formula & space group & case & functional & result & lab value \\
\hline
Fe3NiSi & C2/m & - & r2SCAN & calculated density 7.50 g/cc; energy relative to the most stable decomposition products 29 meV per atom; cohesive energy (E_coh) 4.89 eV per atom; N(EF) 0.47 per eV per atom & - \\
BaMgO₂ & R3̄m & - & r2SCAN & calculated density 5.46 g/cc; energy relative to the most stable decomposition products 362 meV per atom; cohesive energy (E_coh) 4.86 eV per atom & - \\
LiCrGeO₄ & P4₃22 & - & r2SCAN+U+rVV10 & calculated density 4.74 g/cc; energy relative to the most stable decomposition products -30 meV per atom & LiCrGeO4 (spinel, Fd-3m): density 4.72 g/cm³ (X-ray density) \\
1T-TiTe2 & P-3m1 & - & rev-vdW-DF2 & calculated density 6.32 g/cc; energy relative to the most stable decomposition products -29 meV per atom; N(EF) 0.51 per eV per atom & density 6.26 g/cm³ (CdI2 type, X-ray diffraction) \\
PbSn(BO₃)₂ & R3̄ & - & r2SCAN & calculated density 6.08 g/cc; energy relative to the most stable decomposition products -2 meV per atom; cohesive energy (E_coh) 5.70 eV per atom & - \\
BeIn₃₂As₂₈P₄ & R3m & nonmagnetic calculation & r2SCAN+rVV10 & calculated density 5.50 g/cc; cohesive energy (E_coh) 3.21 eV per atom; N(EF) 0.012 per eV per atom & - \\
Sr₂Ag₁₆Hg & R3m & - & r2SCAN & calculated density 9.07 g/cc; energy relative to the most stable decomposition products 16 meV per atom; cohesive energy (E_coh) 2.74 eV per atom; N(EF) 0.32 per eV per atom & - \\
α-AgSO₄ & C2/c & - & r2SCAN+rVV10 & calculated density 4.48 g/cc; energy relative to the most stable decomposition products -20 meV per atom; cohesive energy (E_coh) 3.99 eV per atom & - \\
Al₂BiP & I4̄2d & - & r2SCAN & calculated density 4.77 g/cc; energy relative to the most stable decomposition products 59 meV per atom; cohesive energy (E_coh) 3.53 eV per atom & - \\
Sc₂AuZn & P4/mmm & - & r2SCAN & calculated density 7.74 g/cc; energy relative to the most stable decomposition products -8 meV per atom; N(EF) 0.40 per eV per atom & - \\
enargite-type Cu₃PS₄ & - & nonmagnetic calculation & r2SCAN & calculated density 4.24 g/cc; cohesive energy (E_coh) 3.73 eV per atom & - \\
Na2AuSb & Cmcm & - & r2SCAN+rVV10 & calculated density 6.03 g/cc; energy relative to the most stable decomposition products -45 meV per atom; cohesive energy (E_coh) 2.73 eV per atom & - \\
Ta₅Al₃C & P6₃/mcm & - & r2SCAN & calculated density 11.98 g/cc; energy relative to the most stable decomposition products 43 meV per atom; cohesive energy (E_coh) 6.84 eV per atom; N(EF) 0.30 per eV per atom & - \\
GaBP₂ & I4̄2d & - & r2SCAN & calculated density 3.83 g/cc; energy relative to the most stable decomposition products 131 meV per atom; cohesive energy (E_coh) 4.32 eV per atom & - \\
K₃MnO₄ & I4̄2m & - & r2SCAN & calculated density 2.69 g/cc; energy relative to the most stable decomposition products 68 meV per atom; cohesive energy (E_coh) 3.98 eV per atom & K3MnO4 (phase not stated): density 2.78 g/cm³ \\
Sr₂Pt₂Al & C2/c & - & r2SCAN & calculated density 8.29 g/cc; energy relative to the most stable decomposition products -22 meV per atom; cohesive energy (E_coh) 4.68 eV per atom; N(EF) 0.27 per eV per atom & - \\
PrVO3 & P21/c & - & r2SCAN+U & calculated density 6.62 g/cc & PrVO3 (perovskite, Pnma): density 6.759 g/cm³ (from unit-cell volume) \\
Ge₃Si & P4̄m2 & - & r2SCAN & calculated density 4.63 g/cc; energy relative to the most stable decomposition products 8 meV per atom; cohesive energy (E_coh) 4.07 eV per atom & - \\
scheelite-type PbWO₄ & I4₁/a & - & r2SCAN & calculated density 8.36 g/cc; energy relative to the most stable decomposition products -66 meV per atom; cohesive energy (E_coh) 5.78 eV per atom & density 8.46 g/cm³ (given as specific gravity) \\
Fe4Ni15Sn & P4/m & - & r2SCAN & calculated density 9.05 g/cc; energy relative to the most stable decomposition products 15 meV per atom; cohesive energy (E_coh) 4.70 eV per atom; N(EF) 0.56 per eV per atom & - \\
NaAu₉Zn₃ & C2/m & - & r2SCAN & calculated density 14.37 g/cc; energy relative to the most stable decomposition products 12 meV per atom; cohesive energy (E_coh) 3.00 eV per atom; N(EF) 0.26 per eV per atom & - \\
LiCd2GaTe4 & I-4 & - & r2SCAN+rVV10 & calculated density 5.31 g/cc; energy relative to the most stable decomposition products 4 meV per atom; cohesive energy (E_coh) 2.78 eV per atom & - \\
BaTaO2N & P4/mmm & - & r2SCAN+rVV10 & calculated density 8.83 g/cc; energy relative to the most stable decomposition products 74 meV per atom; cohesive energy (E_coh) 6.87 eV per atom & - \\
RbIr₂Sb₂ & I4/mmm & - & r2SCAN+rVV10 & calculated density 9.16 g/cc; energy relative to the most stable decomposition products 24 meV per atom; cohesive energy (E_coh) 4.66 eV per atom; N(EF) 0.31 per eV per atom & - \\